{"formula": "HfWMn4", "sg": "P-3m1", "xc": "MACE-MPA-0 (machine-learned potential)", "c44 [GPa]": 62.31, "Poisson's ratio (Hill)": 0.348, "longitudinal sound speed in the polycrystalline material [km/s]": 4.912, "vt (polycrystal) [km/s]": 2.369, "Debye temperature from elastic constants [K]": 335.1}
{"formula": "CaTiPb2O6", "sg": "F-43m", "case": "same cell size and shape as SrTiPb2O6", "xc": "DFT-PBEsol", "remark": "doubtful", "mh* (harmonic average over directions) [m₀]": 1.351}
{"formula": "Ti2N2S", "sg": "Cmc2_1", "case": "-1% uniaxial strain parallel to [001]", "xc": "DFT (r2SCAN)", "average volume per atom [Å³ per atom]": 17.9}
{"formula": "YBO2Se", "sg": "Cmc2_1", "case": "uniaxially strained by +2.4% along [010], zero transverse strain", "xc": "SG4", "remark": "doubtful", "mh* (harmonic average over directions) [m₀]": 0.672}